Computed values

Ag4AlIn3Se8 in C2 was studied in PET-OMat-S (machine-learned potential), where its isotropic aggregate VS equals 1.655 km s⁻¹ and its Debye temperature ΘD from the average sound velocity equals 182.5 K.
RuRhCo2Ni in Cm was studied in PET-OMat-S (machine-learned potential), where its isotropic aggregate VS equals 3.156 km s⁻¹ and its Debye temperature ΘD from the average sound velocity equals 454.5 K.
Y2ScGaC2O2 in P2/m was studied in SevenNet-0 (machine-learned potential), where its isotropic aggregate VS equals 3.404 km s⁻¹ and its Debye temperature ΘD from the average sound velocity equals 459.1 K.
Within DFT (PBEsol), TlInTiF6 in Cm is found to have an isotropic aggregate VS of 1.117 km s⁻¹ and a Debye temperature ΘD from the average sound velocity of 147.9 K.
Ca₇PbO₄Po₄ in I4̄2m was studied in PET-MAD-S 1.6 (machine-learned potential), where its isotropic aggregate VS equals 1.668 km s⁻¹ and its Debye temperature ΘD from the average sound velocity equals 192.8 K.
MgCdZn₄O₆ in C2/m was studied in DFT (PBEsol), where its isotropic aggregate VS equals 3.140 km s⁻¹ and its Debye temperature ΘD from the average sound velocity equals 481.6 K.
Within MACE-MPA-0 (machine-learned potential), TaTiW₄Re₈ in Amm2 is found to have an isotropic aggregate VS of 2.366 km s⁻¹ and a Debye temperature ΘD from the average sound velocity of 318.3 K.
Within DFT (PBEsol), BeCd₃Te₂Se₂ in Cmm2 is found to have an isotropic aggregate VS of 1.828 km s⁻¹ and a Debye temperature ΘD from the average sound velocity of 201.7 K.
Within DFT (PBEsol), Zn₆Sb₃AsO₁₂ in Pc is found to have an isotropic aggregate VS of 1.757 km s⁻¹ and a Debye temperature ΘD from the average sound velocity of 229.7 K.
FeCoPt₅Ni₃ in Cm was studied in PET-OMat-S (machine-learned potential), where its isotropic aggregate VS equals 2.505 km s⁻¹ and its Debye temperature ΘD from the average sound velocity equals 350.1 K.
La₃YBiSb₃ in Amm2 was studied in PET-OMat-S (machine-learned potential), where its isotropic aggregate VS equals 1.977 km s⁻¹ and its Debye temperature ΘD from the average sound velocity equals 202.0 K.
CaAuMgZnGa in C2 was studied in r2SCAN meta-GGA, where its isotropic aggregate VS equals 1.840 km s⁻¹ and its Debye temperature ΘD from the average sound velocity equals 224.6 K.
HfTaSb₂ in P2₁ was studied in PET-OMat-S (machine-learned potential), where its isotropic aggregate VS equals 2.093 km s⁻¹ and its Debye temperature ΘD from the average sound velocity equals 251.9 K.
Within PET-MAD-S 1.6 (machine-learned potential), ordered Hf₁.₅Zr₁.₅In₄ in Amm2 is found to have an isotropic aggregate VS of 2.302 km s⁻¹ and a Debye temperature ΘD from the average sound velocity of 266.2 K.
CaMgO₄ in P2₁/c was studied in SevenNet-l3i5 (machine-learned potential), where its isotropic aggregate VS equals 3.566 km s⁻¹ and its Debye temperature ΘD from the average sound velocity equals 527.1 K.
Y₄Ni₃RuGa in Cm was studied in MACE-MPA-0 (machine-learned potential), where its isotropic aggregate VS equals 2.175 km s⁻¹ and its Debye temperature ΘD from the average sound velocity equals 267.6 K.
Within PET-OMat-S (machine-learned potential), Ta₄VNi in Amm2 is found to have an isotropic aggregate VS of 1.818 km s⁻¹ and a Debye temperature ΘD from the average sound velocity of 241.4 K.
Co₂AuAgSn₄ in C2/m was studied in DFT (PBEsol), where its isotropic aggregate VS equals 2.119 km s⁻¹ and its Debye temperature ΘD from the average sound velocity equals 264.9 K.
La₃Rh₂In₂Ga in Amm2 was studied in SevenNet-0 (machine-learned potential), where its isotropic aggregate VS equals 1.360 km s⁻¹ and its Debye temperature ΘD from the average sound velocity equals 155.7 K.
ordered Y₂Ni₄Al₀.₅Ga₀.₅Ge₃ in I4̄2m was studied in PET-OMat-S (machine-learned potential), where its isotropic aggregate VS equals 2.554 km s⁻¹ and its Debye temperature ΘD from the average sound velocity equals 338.2 K.
ordered CaNi₂Al₀.₅Ga₁.₅ in C222 was studied in MACE-MPA-0 (machine-learned potential), where its isotropic aggregate VS equals 2.392 km s⁻¹ and its Debye temperature ΘD from the average sound velocity equals 310.1 K.
ordered LaLuTeSe₀.₅S₀.₅ in P2/m was studied in r2SCAN meta-GGA, where its isotropic aggregate VS equals 2.028 km s⁻¹ and its Debye temperature ΘD from the average sound velocity equals 223.6 K.
Nb₆Cr₂Sn in Imm2 was studied in PET-OMat-S (machine-learned potential), where its isotropic aggregate VS equals 2.111 km s⁻¹ and its Debye temperature ΘD from the average sound velocity equals 275.0 K.
Ga2Al2PAs3 in Pmm2 was studied in DFT (PBEsol), where its isotropic aggregate VS equals 3.196 km s⁻¹ and its Debye temperature ΘD from the average sound velocity equals 376.5 K.